DFT results

crystal & symmetry & theory & average electron effective mass [m_0] \\
\hline
Zr2PbSrO6 & No. 121 & mBJ & 0.81 \\
Mg3CdZn4Te8 & Pm & PBE & 0.11 \\